Task: estimate the DD-PBE0 on HSE06 geometries result for Mn replacing Al (MnAl) in AlN (charge 0, spin 2, about C3v symmetry, nucleus: Mn with 4 N at 1.91 to 1.99 Å, part of the defect and with the most spin) (remark: not checked against measurements).
Answer: manganese-55 quadrupolar coupling constant 119 MHz

Q: What does DD-PBE0 on HSE06 geometries give for Mn on Ga's site next to P on N's site in wurtzite GaN in P63mc (charge +2, spin 1, about C3v symmetry, nucleus: Mn with 3 N at 1.80 Å and 1 P at 2.16 Å, part of the defect and with the most spin) (remark: not checked against measurements)?
A: The manganese-55 quadrupolar coupling constant is 5.29 MHz.

Task: estimate the DD-PBE0 on HSE06 geometries result for Mn replacing La (MnLa) in hexagonal La2O3 in P-3m1, no. 164 (charge -1, spin 5/2, about C3v symmetry, nucleus: Mn with 4 O at 2.08 to 2.15 Å, part of the defect and with the most spin) (remark: not checked against measurements).
Answer: manganese-55 quadrupolar coupling constant 46.0 MHz

Task: estimate the r2SCAN on HSE06 geometries result for Mn replacing Ga (MnGa) in β-Ga2O3 in C2/m, no. 12 (charge -1, spin 5/2, on the Ga site with 6 O at a mean 2.00 Å, about Cs symmetry, nucleus: Mn with 6 O at 2.06 to 2.25 Å, part of the defect and with the most spin) (remark: not checked against measurements).
Answer: manganese-55 quadrupolar coupling constant 25.0 MHz

Q: What does DD-PBE0 on HSE06 geometries give for Mn on Ge's site in diamond-cubic Ge in Fd-3m (at the measured lattice, charge -1, spin 2, about Cs symmetry, nucleus: Mn with 4 Ge at 2.46 to 2.50 Å, part of the defect and with the most spin) (remark: not checked against measurements)?
A: The manganese-55 quadrupolar coupling constant is 41.8 MHz.